{"compound": "hexagonal HfSeTe", "space_group": "P-6m2", "system": "tantalum substitutional on hafnium (next to 6 Se), 1 in 8", "method": "rev-vdW-DF2", "density of states N(E) averaged over approximately EF ± 0.4 eV [states/eV per atom]": 0.560}
{"compound": "tetragonal Al4ZnNi", "space_group": "I422", "system": "silver substitutional on zinc, 1 in 4", "method": "PBEsol", "density of states N(E) averaged over approximately EF ± 0.4 eV [states/eV per atom]": 0.385}
{"compound": "orthorhombic MoWTaP3", "space_group": "Amm2", "system": "neutral phosphorus vacancy defect (next to 2 Mo and 4 Ta), 30-atom cell", "method": "LDA", "density of states N(E) averaged over approximately EF ± 0.4 eV [states/eV per atom]": 0.455}
{"compound": "L10 IrV", "space_group": "P4/mmm", "system": "neutral iridium vacancy defect, under +0.75% of biaxial strain in the (001) plane, 32-atom cell", "method": "PBEsol", "density of states N(E) averaged over approximately EF ± 0.4 eV [states/eV per atom]": 1.066}
{"compound": "FeB-type TiSi", "space_group": "Pnma", "method": "optB86b-vdW", "density of states N(E) averaged over approximately EF ± 0.4 eV [states/eV per atom]": 0.419}
{"compound": "trigonal Nb3C2I", "space_group": "P-3m1", "method": "LDA", "density of states N(E) averaged over approximately EF ± 0.4 eV [states/eV per atom]": 0.465}
{"compound": "rhombohedral ordered In0.5Ga0.5Bi", "space_group": "R3m", "system": "selenium substitutional on bismuth (next to 3 Ga and 1 In), 25% Se", "method": "LAK", "density of states N(E) averaged over approximately EF ± 0.4 eV [states/eV per atom]": 0.205}
{"compound": "orthorhombic Hf4CN", "space_group": "Cmmm", "system": "vanadium substitutional on hafnium (next to 1 C and 2 N), 25% V", "method": "r2SCAN", "density of states N(E) averaged over approximately EF ± 0.4 eV [states/eV per atom]": 0.505}